DFT results

formula	system	method	remark	common logarithm of the barrier-crossing frequency per free site, in s⁻¹, from the gas at 1 Torr and 400 °C	common logarithm of the barrier-crossing frequency per free site, in s⁻¹, from the gas at 1 Torr and 600 °C	common logarithm of the barrier-crossing frequency per free site, in s⁻¹, from the gas at 1 Torr and 800 °C	common logarithm of the barrier-crossing frequency per free site, in s⁻¹, from the gas at 1 Torr and 1000 °C
hydrogen-passivated silicon (001) 2×1 surface at −3.0% strain parallel to the surface	reaction PH3(g) + H* → PH2* + H2(g) (exchange with a surface group; the two bonds swap partners) at a surface Si atom, surface supercell of 2.22 nm²	transition-state theory on r²SCAN+rVV10	not checked against measurements	-11.6	-8.2	-6.0	-4.5